Within HSE03, a (100) slab of tetragonal MnBaP (P4/nmm) (thickness t = 7.5 Å) (remark: doubtful: it includes the strain energy of another functional's geometry) is found to have a surface formation energy of 0.68 J m⁻².
A (100) slab of orthorhombic SnGa2AuSr (Imm2) (thickness t = 6.5 Å) was studied in LDA (remark: doubtful: it includes the strain energy of another functional's geometry), where its surface formation energy equals 1.02 J m⁻².
Within MACE-MPA-0 (machine-learned potential), a (100) slab of tetragonal Mn2YGeSi (I4mm) (thickness t = 3.9 Å) is found to have a surface formation energy of 1.69 J m⁻².
A (110) slab of tetragonal CuY5Te4 (I4/m) (thickness t = 20.1 Å) was studied in PBEsol, where its surface formation energy equals 0.64 J m⁻².
Within HSE06, a (110) slab of cubic Zn2ZrY (Fm-3m) (thickness t = 7.2 Å) (remark: doubtful: it includes the strain energy of another functional's geometry) is found to have a surface formation energy of 1.38 J m⁻².
A (10-10) slab of hexagonal GaHf2N (P63/mmc) (thickness t = 11.0 Å) was studied in r²SCAN+SOC (remark: doubtful: it includes the strain energy of another functional's geometry), where its surface formation energy equals 2.47 J m⁻².
A (110) slab of cubic MoV (Pm-3m) (thickness t = 10.7 Å) was studied in r2SCAN, where its surface formation energy equals 2.88 J m⁻².
Within PBEsol, a (010) slab of orthorhombic HgAgSI (P212121) (thickness t = 3.8 Å) is found to have a surface formation energy of 0.13 J m⁻².